{"formula": "CuPt5P", "sg": "P4/mmm", "case": "+1.5% biaxial strain in the (001) plane, other dimensions held", "xc": "r²SCAN-L", "calculated E_g [eV]": 0.0}
{"formula": "CuAsSe4", "sg": "I41md", "xc": "MS-B86bl", "calculated E_g [eV]": 0.0}